At the MACE-MPA-0 (machine-learned potential) level, Pt5Mg [P4/mmm] shows a bulk modulus B of 208 GPa. According to HISS, Ca3La3As2PS3 [Cm] has a bulk modulus B of 62 GPa. At the GAM level, ZnCd2HgSe4 [Cm] shows a bulk modulus B of 38 GPa. At the r²SCAN level, RbLuIn2I6 [R3] shows a bulk modulus B of 11 GPa.